Simulation summary

[transition-state theory on HSE06-D3(BJ)//r2SCAN+rVV10] methylated amorphous SiO2 (a model of SiOCH), with 2.8 Si-CH3 and 1.4 OH per nm², reaction O-H* + PCl3 → O-PCl2* + HCl, 1.45 nm² cell, gas at 10 Pa (remark: not checked against measurements; one patch of a glass that a learned potential made; the slab may have a lower form): Arrhenius activation energy for desorption of the gaseous product at 250 °C = 0.22 eV, log10 of the desorption rate constant of the gaseous product in s⁻¹ at 250 °C = 11.9
[DFT (r2SCAN)] amorphous InGaZnO4 (cooled at 270 K/ps), Ga atom (bonded to 4 O; 3.60 Å from the defect) at interstitial H (charge +1; as a hydroxyl; nearest metals Ga at 2.3 Å, Zn at 2.5 Å, Zn at 2.7 Å, In at 2.8 Å and In at 3.5 Å) (remark: such values missed their lab check; a learned potential made the glass; includes a lasting rearrangement of the glass): C_Q (e²qQ/h) of ⁷¹Ga = 8.4 MHz, ηQ = 0.66
[r2SCAN+rVV10] Ru(0001)-(2×2) with 0.25 ML of O in hcp sites, Br atom (bonded to Hf, and to Ru of the surface) of intact adsorbed HfBr4, coverage 0.99 per nm² (remark: partly dissociated, with a bond stretched by over 18%; a bond of the surface opens): d(Br–Hf) = 2.64 Å, d(Br–Ru_surf) = 2.63 Å, height above the topmost non-hydrogen atom of the adsorbate-free surface = 1.4 Å